{"formula": "Hf2TiN", "sg": "Immm", "xc": "DFT (PBEsol)", "computed electronic band gap [eV]": 0.0}
{"formula": "RuPt", "sg": "Pm-3m, cubic", "xc": "HSE06 hybrid DFT", "computed electronic band gap [eV]": 0.0}
{"formula": "TiPt2S3Se3", "sg": "Cm", "case": "-1.5% biaxial strain in the (001) plane", "xc": "HSE06+D3(BJ)", "computed electronic band gap [eV]": 1.1}
{"formula": "SrLaIr", "sg": "Cmcm, orthorhombic", "xc": "DFT-LDA", "computed electronic band gap [eV]": 0.0}
{"formula": "CaSc2Au3", "sg": "P4/mmm, tetragonal", "xc": "WC", "computed electronic band gap [eV]": 0.0}
{"formula": "SrCa2Ga4", "sg": "Immm, orthorhombic", "case": "+3.6% biaxial strain in the (001) plane, other dimensions held", "xc": "r2SCAN meta-GGA", "computed electronic band gap [eV]": 0.0}
{"formula": "Nb6RuIr", "sg": "Pm-3", "xc": "r2SCAN meta-GGA", "computed electronic band gap [eV]": 0.0}
{"formula": "Hf3Zn2Ga", "sg": "P4/mmm, tetragonal", "xc": "HSE06 hybrid DFT", "computed electronic band gap [eV]": 0.0}
{"formula": "In2GaB6", "sg": "R-3m", "xc": "SG4", "computed electronic band gap [eV]": 0.0}
{"formula": "Hg2AsI2", "sg": "P-1, triclinic", "xc": "DFT-LDA", "computed electronic band gap [eV]": 1.2}
{"formula": "Sc4CuPd3", "sg": "P4/mmm, tetragonal", "xc": "HSE06 hybrid DFT", "computed electronic band gap [eV]": 0.0}
{"formula": "LiLa2AuO2Te2", "sg": "P-4m2", "case": "+1.5% biaxial strain in the (001) plane, other dimensions held", "xc": "HISS", "computed electronic band gap [eV]": 2.4}
{"formula": "TiNi3In2", "sg": "P4/mmm", "xc": "DFT (PBEsol)", "computed electronic band gap [eV]": 0.0}
{"formula": "MgSbS2I", "sg": "C2/m", "xc": "DD-r2SCANH", "computed electronic band gap [eV]": 2.3}
{"formula": "ZnTa3B8", "sg": "P6/mmm", "xc": "HISS+SOC", "computed electronic band gap [eV]": 0.0}
{"formula": "Ti6HfNb2In3", "sg": "Cmmm", "case": "+1.2% biaxial strain in the (001) plane", "xc": "DFT (PBEsol)", "computed electronic band gap [eV]": 0.0}
{"formula": "TiSnS2Se2", "sg": "Pm", "case": "at 6 GPa", "xc": "HISS", "computed electronic band gap [eV]": 0.0}
{"formula": "CaTlSbBr2Cl4", "sg": "C2, monoclinic", "xc": "DFT (PBEsol)", "computed electronic band gap [eV]": 2.8}
{"formula": "boron monosulfide (BS)", "sg": "R3m, rhombohedral", "xc": "DD-r2SCANH", "computed electronic band gap [eV]": 3.3, "measured": "BS (rhombohedral (r-BS), R-3m): optical gap 3.1 eV (powder, absorption onset at 400 nm, p-type, UV-vis absorption)"}
{"formula": "SnSe2O6", "sg": "P2_1/c, monoclinic", "case": "-2.4% biaxial strain in the (100) plane", "xc": "r2SCANh", "computed electronic band gap [eV]": 4.9}
{"formula": "GaAl5P5As", "sg": "Cm, monoclinic", "case": "+1% biaxial strain in the (001) plane", "xc": "DFT (PBEsol)", "computed electronic band gap [eV]": 1.3}
{"formula": "GaAl2P2As", "sg": "I-4m2, tetragonal", "xc": "M08-HX", "computed electronic band gap [eV]": 4.1}
{"formula": "YGa4AlN6", "sg": "P3m1", "xc": "DFT (PBEsol)", "computed electronic band gap [eV]": 1.9}
{"formula": "KNaTiWN4", "sg": "I-4, tetragonal", "xc": "HSE06 hybrid DFT", "computed electronic band gap [eV]": 3.3}